Formula & Symmetry & Method & Remark & Energy of mixing from SnSCNF and SnSeCNF in the Pnma structure [meV/atom] \\
\hline
Sn2SeSC2N2F2 & Pmn21 & PET-MAD-S 1.6 (machine-learned potential) & doubtful: it includes the strain energy of another functional's geometry & 0.587 \\